First-principles data

## cubic sodium selenoantimonate (space group I4̄3m)
HSEsol results
calculated band gap E_g: 1.99 eV

## monoclinic Ba₂CoSiO₆ (space group P2₁)
r2SCAN+U results
max. atomic moment: 2.95 Bohr magnetons
magnetization: 0.00 T
ferromagnetic stabilization energy relative to the lowest competing magnetic order: -3 meV per magnetic atom

## tetragonal Co₅Ni (space group P4/mmm)
r²SCAN results
crystallographic density D_x: 8.93 g cm⁻³
energy above the convex hull of competing phases: 46 meV atom⁻¹
cohesive energy E_c: 4.68 eV per atom
D(E_F): 0.98 per eV per atom

## Ta5WTe2 (space group P4mm), compare: mixture
RPBE results
RPBE equilibrium volume: 23.42 A^3/atom
ΔE_f (RPBE): -0.138 eV per atom

## monoclinic Li₃Zn₂VN₄ (space group C2)
GGA-PBEsol results
net magnetization: 0.00 μ_B/atom

## hexagonal IrCu₃H₆ (space group P6₃22)
HSE results
calculated minimum direct band gap: 2.85 eV

## monoclinic BaFeSi₂O₆ (space group C2/c)
r2SCAN+U results
calculated minimum direct band gap: 3.26 eV

## triclinic HfTa₂B₇ (space group P1̄)
r²SCAN results
V/N: 9.6 A^3/atom